{"compound": "alpha-Al2O3", "space_group": "R-3c", "system": "vacancy of Al, charge +2, spin 3/2, about C1 symmetry, nucleus: Al with 6 O at 1.82 to 2.00 Å, 3.49 Å from the atom with the most spin", "method": "PBEsol on HSE06 geometries", "remark": "a lower, rearranged state exists; the state is in doubt", "Voronoi spin population of the atom [electrons]": -0.005}
{"compound": "initially bare monoclinic ZrO2 (-111) surface after exchanging 3.0 O nm⁻² for 2 Cl apiece", "system": "reaction O(surface) + 2 HCl(g) → 2 Cl(surface) + H2O(g), 1.33 nm² cell", "method": "rev-vdW-DF2//r2SCAN+rVV10", "remark": "not checked against measurements", "mean energy of reaction for building up this coverage from zero [eV]": -1.59, "mean differential reaction energy over the coverage step from 1.5 per nm² to this coverage [eV]": -1.15}